Calculated properties

Compound, Symmetry, Case, Functional, Remark, Result, experiment
Hf3S2Se3Te, Cm, lattice fixed to that of Mo3S2Se3Te, r2SCAN+D3(BJ), -, density of states within about 0.2 eV of the Fermi energy 0.438 states/eV per atom, -
AlBSb2, Pmn21, -, DFT (PBEsol), without LO-TO splitting, highest-frequency Γ mode without LO–TO splitting 534 cm^-1, -
hafnium iridium bismuth antimonide Hf4Ir4Bi3Sb, P-43m, -, r2SCANh, -, average volume per atom 21.5 Å^3/atom, -
rock salt scandium(III) nitride, Fm-3m, -, RPA@r2SCAN, -, heat of formation -2.10 eV per atom, formation enthalpy -67.5 kcal/mol
FeIrNi intermetallic, I4mm, -, DFT (PBEsol), -, mass density 14.22 g/cc; nearest-neighbor distance averaged over all atoms 2.504 Å; a 2.610 Å; c-axis lattice parameter 10.51 Å; Ir-site bond length averaged over the 12 nearest neighbours 2.589 Å, -
Ta6CN5, Amm2, -, N12, -, heat of formation -1.01 eV per atom, -
ZrCu2Si2, Fmmm, -, DFT (PBEsol), doubtful: it relaxed to a cell whose proportions differ from the given one's by over 8%, density of states within about 0.4 eV of the Fermi energy 0.250 states/eV per atom, -
LaAu4, I4/mmm, -, DFT (PBEsol), without LO-TO splitting, highest-frequency Γ mode without LO–TO splitting 176 cm^-1, -
Mg2Ir3Zn3, Amm2, -, hybrid DFT (HSE06), doubtful: it includes the strain energy of another functional's geometry, heat of formation -0.32 eV per atom, -
zinc silicon nitride, R3m, -, DFT-LDA, -, lowest zone-center optical phonon frequency (negative if imaginary) 161.8 cm^-1, -
rubidium potassium gallium fluoride RbKGaF5, Pmmm, -, TM, -, average volume per atom 17.4 Å^3/atom, -
SrLa intermetallic, P4/nmm, -, hybrid DFT (HSE06), -, density of states within about 0.2 eV of the Fermi energy 1.021 states/eV per atom, -